Computed values

Crystal, Symmetry, Case, Theory, Remark, Result
HfF4 (100) surface, -, "reaction Hf(HCOO)2* + 2 F* → Hf vacancy + HfF2(HCOO)2(g) at a top Hf atom (originally bonded to 6 F), 1.52 nm^2 surface supercell", rev-vdW-DF2//r2SCAN+rVV10, not checked against measurements, desorption energy (E_des) of the etch product 3.59 eV
monoclinic ZrO2, P21/c, "interstitial C, in its lowest form at each charge", DFT-HSE06, not checked against measurements, "defect level E(+4/+2) − E_v, hydrostatic strain with ΔV/V₀ = -1.5% 2.368 eV; defect level E(+4/+2) − E_v, hydrostatic strain with ΔV/V₀ = +1.5% 2.563 eV; ε(+4/+2) − E_VBM at -2% biaxial (001) strain 2.694 eV; ε(+4/+2) − E_VBM at +2% biaxial (001) strain 2.384 eV; ε(+4/+2) − E_VBM under [100] uniaxial stress at -1% strain 2.430 eV; ε(+4/+2) − E_VBM under [100] uniaxial stress at +1% strain 2.499 eV"
amorphous InGaZnO4 quenched at 270 K/ps, -, "O atom (bonded to 1 In, 1 Ga and 1 Zn; 2.79 Å from the defect) at an O vacancy holding two H (charge +2; as one H on metal and a hydroxyl; the missing O was bonded to 2 In and 2 Zn; nearest metals Zn at 1.7 Å, Zn at 1.9 Å, In at 2.9 Å, In at 3.4 Å and Ga at 3.5 Å)", DFT-r2SCAN, such values missed their lab check; a learned potential made the glass; includes a lasting rearrangement of the glass, ¹⁷O quadrupolar coupling constant C_Q 4.78 MHz; asymmetry parameter η of the electric field gradient tensor 0.86
cubic RuAl, "Pm-3m, cubic", "unsupported (111) film with a thickness of 0.78 nm, made, 9 atomic layers, Al-terminated on both sides, ordered F adlayer of 6.5 atoms/nm² on the top surface, T = 300 K, transport along [10-1], projected onto atomic spheres", DFT-r2SCAN, -, fraction of the ballistic conductance carried by the adsorbed F atoms 1.4 %; relative contribution of atomic layer 1 from the top (aluminum) to the ballistic conductance 2.0 %; relative contribution of atomic layer 2 from the top (ruthenium) to the ballistic conductance 30.0 %; relative contribution of atomic layer 3 from the top (aluminum) to the ballistic conductance 1.3 %; relative contribution of atomic layer 4 from the top (ruthenium) to the ballistic conductance 15.1 %; relative contribution of atomic layer 5 from the top (aluminum) to the ballistic conductance 0.7 %
otherwise H-terminated 4H-SiC(000-1) with bilayer steps, -, "reaction SiCl4(g) → SiCl3* + Cl* (dissociative adsorption; SiCl3 goes to the C atom and Cl to the Si atom) at an atom of a step's edge and a top atom bonded to it (bare Si and bare C), periodic surface cell, 2.62 nm²", rev-vdW-DF2//r2SCAN+rVV10, not checked against measurements, adsorption energy before reaction (negative if bound) -0.38 eV; ΔE_rxn from the separated reactants to the product -3.19 eV
rutile TiO2 with 1 Ti replaced by Al and 1 by P in a supercell of 16 formula units, -, "most stable of the configurations tested, unstressed P1 structure, axes as in ideal rutile with a ≤ b", DFT (LDA), not checked against measurements; the rutile cell can't hold a distortion that may lower it; undoped rutile TiO2 comes out much too soft; includes local shifts around the defects, average polar displacement of Ti along a 0.022 angstrom; b component of the average Ti polar displacement 0.009 angstrom; average polar displacement of Ti along c 0.029 angstrom
wurtzite CdSe, "P6_3mc, hexagonal", "B interstitial defect (B_{i}), using elemental reference phases for the atomic chemical potentials", rev-vdW-DF2 with HSE06 band edges, a lower state may be missing; not checked against measurements, defect formation energy E^f for a mid-gap Fermi level 2.84 eV; most stable charge state with the Fermi level at midgap 3 e
O-deficient site (V_O) with added N close to the a-HfO2/a-In3GaZn2O8 interface, -, 6.4 Å into the a-In3GaZn2O8 from interface 1, HISS, one site in one model; a lower structure may be missing; not checked against measurements, "energy required to remove the N atom to a free atom, with the Fermi level at the CBM of amorphous In3GaZn2O8 3.64 eV"
5-layer stack of BN in Ab Ca Ac Cb Bc stacking, -, "stacking listed bottom to top, anions in uppercase", HSE06 on r2SCAN+rVV10 geometries, not checked against measurements, "V_2 − V_1 (mean electrostatic potential at each layer's atoms, layers numbered from the bottom) -89.1 mV; V_3 − V_2 (mean electrostatic potential at each layer's atoms, layers numbered from the bottom) 0.6 mV; V_4 − V_3 (mean electrostatic potential at each layer's atoms, layers numbered from the bottom) 113.9 mV; V_5 − V_4 (mean electrostatic potential at each layer's atoms, layers numbered from the bottom) -18.5 mV"
adlayer of dmap on Al/Ni-terminated NiAl(110), -, "1.64 nm² cell, dmap: 1-dimethylamino-2-propoxide", rev-vdW-DF2, -, "φ (coverage 0.6 nm⁻²) 3.79 eV; mean net charge per adsorbate from Bader analysis, coverage 0.6 per nm² -0.94 e; φ (coverage 1.2 nm⁻²) 3.12 eV; mean net charge per adsorbate from Bader analysis, coverage 1.2 per nm² -0.93 e; φ (coverage 1.8 nm⁻²) 2.86 eV; mean net charge per adsorbate from Bader analysis, coverage 1.8 per nm² -0.97 e"
gaseous MoCl3(NCMe)2, -, name: bis(acetonitrile)trichloromolybdenum, ωB97M-V//ωB97X-D3(BJ), -, GS spin multiplicity 4
a-Al2O3 slab with 7.2 surface OH per nm², -, "reaction [C6H6N]* + Mo(PhEt)2 → [C6H6N]Mo(PhEt)* + PhEt (Mo(PhEt)2 = bis(ethylbenzene)molybdenum) at a full inhibitor layer of aniline (bound by aniline + OH* → C6H6N* + H2O; 4.5 per nm²), less one molecule per cell,, simulation cell cross-section 1.11 nm²", r2SCAN+rVV10, "not checked against measurements; from a constrained structure, not a true saddle; one patch of a glass that a learned potential made; the constraint may raise the top; the slab has a lower form", E_TS − E(separated reactants) 3.03 eV; barrier height measured from the adsorbed state 3.92 eV
the aqueous cleavage of the Ga-O bond of Ga(OH)2(H2O)-OSi(OH)3 (a cluster model of a silicate of Ga) by HF2⁻, -, "3 further explicit waters, etchant at 1 mol/L, a path on which the metal first binds the new group", B3LYP-D4/C-PCM, "this method missed its lab check; the metal has fewer neighbors than in many solids, so may react far more easily than its film; the metal may hold too few waters; ωB97M-V's barriers on metals are below measured ones; forms with a further bridge, which can be much lower, were left out", free energy rise between the two structures that determine the ωB97M-V barrier (25 °C) 29.7 kJ/mol
Al in place of Hf paired with a vacancy of O at the 180° domain wall on (100) in polar orthorhombic (Pca21) Hf0.5Zr0.5O2, -, "with the tetragonal pattern reversed and the polar layers in register, cations ordered in planes that alternate along c, charge +1, defect at (0, 0, 0) and (-0.25, -0.25, 0.25) of the non-polar parent's cell, 3-fold O site, one defect per 51 Å² of wall", HSE06 on r2SCAN+rVV10 geometries, "not checked against measurements; the wall slides freely from some places; uncorrected for its images' field, which can attract the wall", "defect binding energy at the domain wall, where positive values favor binding 0.689 eV"
isolated neutral Kr–W atom pair, -, energetically most favorable electronic state identified, scalar-relativistic r2SCAN, -, E(next) − E(lowest) for the electron configurations found at R = 3.25 Å 0.74 eV
IrAl, Pm-3m, "free-standing 1.95 nm thick (100) film, 13 atomic layers, both faces Al-terminated, 300 K, current along [010]", PBEsol on rescaled r2SCAN geometries, not checked against measurements; the relaxation wasn't fully converged, ballistic conductance per unit width 11.2 G₀/nm; ballistic conductance per unit cross-sectional area 0.445 ×10¹⁵ S/m²; ratio of ballistic conductance per cross-sectional area to that of the bulk 1.30; σ/σ_bulk in the constant relaxation time approximation with τ = τ_bulk 0.999; majority-spin ballistic conductance fraction G_maj/(G_maj + G_min) 57 %
β-Si3N4(10-10) with surface group densities of 4.5 nm⁻² for NH2 and 4.5 nm⁻² for NH, -, "etch step (*N)3Si(NH2) + HF(g) → (*N)2SiF(NH2) + *NH (HF breaking the Si-N back bond, with a neighbouring group of the surface as the proton's relay), supercell cross-section 1.32 nm²", r2SCAN+rVV10, this method missed its lab check on barriers, barrier height ΔE‡ above the adsorbed pre-reaction complex 1.91 eV; relative TS energy (separated reactants = 0) 1.01 eV; back-reaction barrier 1.50 eV
short-circuited W(110)/Hf0.5Zr0.5O2(001)/W(110) capacitor with a polar Pca2_1 film, -, "8 cation planes thick, ordered alloy, bcc W strained to fit the film, abrupt single-domain model, polarization counted from cubic fluorite, with 1/2 O removed and 1/2 F added for each outermost cation at its top interface, polarized toward the top interface", r2SCAN+rVV10, not checked against measurements, fraction of the bulk out-of-plane polarization retained at the center of the film 105 %
wet-etch step in which aqueous H2O2 breaks the In-O bond of the In2O3 cluster model In(OH)F(H2O)-OIn(OH)2(H2O) while keeping its own O-O bond, -, "3 additional explicit water molecules, 1 M etchant, pathway in which the metal first binds the incoming group", PBE0-D3(BJ)/SMD//B3LYP-D4, "this method missed its lab check; includes the metal's uptake of water; the metal may hold too few waters; forms with a further bridge, which can be much lower, were left out", "relative Gibbs energy of the pre-reactive complex (25 °C, separated reactants as zero) -37.0 kJ/mol; Gibbs energy of activation Δ‡G for TS1 measured from the isolated reactants (formation of the In-O bond, 25 °C) -10.7 kJ/mol; relative free energy ΔG of IM1 at 25 °C (bond still intact, new ligand other than water at the metal centre, separated reactants taken as zero) -33.4 kJ/mol; ΔG(IM2) relative to isolated reactants (bond unbroken, new metal-bound group other than H₂O, T = 25 °C) -43.5 kJ/mol; Gibbs free energy change from the isolated reactants to the third transition state (coupled In-O cleavage and H transfer) at 25 °C 0.9 kJ/mol; free energy of the product complex with respect to the isolated reactants at 25 °C -17.8 kJ/mol"
hexagonal La2O3, P-3m1, "vacancy of O, on the O site with 4 La neighbours at a mean 2.39 Å, net spin 0 μB at charge +2 and 1 μB at charge +1, in a metastable form at charge +1", DFT-HSE06, such energies were too low in their lab check, "classical (Franck-Condon) emission energy for radiative electron capture at charge +2 0.32 eV; vertical defect-to-conduction-band transition energy, initial charge +1 2.52 eV"
a-HfO2 slab with 6.7 surface OH per nm², -, "reaction Hf(NMe2)4 → Hf(NMe2)3* + NMe2* (Hf(NMe2)4 = tetrakis(dimethylamido)hafnium), simulation cell cross-section 1.19 nm²", r2SCAN+rVV10, one patch of a glass that a learned potential made, "Bader atomic charge of the O atom taking part in the reaction, at the transition state -1.32 e; Bader atomic charge of the N atom taking part in the reaction, at the transition state -1.23 e"
adsorbed CH3OH on Mo(110) with preadsorbed CH2CHCH2 at 2.7 per nm², -, cell cross-section 1.12 nm^2, rev-vdW-DF2, -, "shortest interfacial O–Mo bond, adsorbate O to surface Mo 2.33 angstrom; intra-adsorbate C–H bond length 1.10 angstrom; intra-adsorbate C–O bond length 1.44 angstrom; intra-adsorbate O–H bond length 0.99 angstrom"
α-cristobalite SiO2(101) slab with single (Q3) silanols at a coverage of 4.9 nm⁻², -, "Ti atom (bonded to 4 F, and to 2 O of the surface) of intact adsorbed TiF4, adsorption density 0.61 nm⁻²", PBEsol ΔSCF on r2SCAN+rVV10 geometries, "not checked against measurements; less sure, as electrons probably drifted into a level that the hole pulls down; less sure for a transition metal in a compound", XPS chemical shift of Ti 2p3/2 vs. Ti bonded to 4 F in TiF4(g) -1.55 eV
Al interstitial in a-Zr41Si11N48, -, "starting positions at the largest voids, after relaxation, mean over sites", PBEsol on r2SCAN geometries, not checked against measurements; a learned potential made the glass; the glass settled further at some sites, heat of solution relative to bulk Al -0.36 eV